Simulation summary

Task: estimate the vdW-DF-C09 result for CrMn2Fe (space group Fm-3m, no. 225) (remark: doubtful).
Answer: magnetic moment 1.10 μB/atom

Task: estimate the LDA (VWN) result for Y3Ni2MnAl3 (space group P-62m) (spins up-up-down).
Answer: magnetic moment 0.09 μB/atom